Calculated properties

* substitutional C at the Ni site 0.1 Å below the Ni/Si-terminated NiSi(010) surface, lattice parameters b < a < c, C moves off the lattice site on relaxation: rev-vdW-DF2 (remark: this method missed its lab check on pure metals; a host atom moved far off its site) substitution energy (C taken from gaseous CH4 minus 2 H2, Ni returned to ferromagnetic solid Ni) 2.73 eV, segregation energy (from the like site 5.0 Å deep, negative if this site is favored) -1.68 eV